Simulation summary

DFT (LDA) gives CuAgCdGeS2Te2 [P1] (remark: doubtful: it includes the strain energy of another functional's geometry) a mixing energy relative to Cu2CdGeS2Te2 and Ag2CdGeS2Te2 in the C2 structure of -1.700 meV/atom.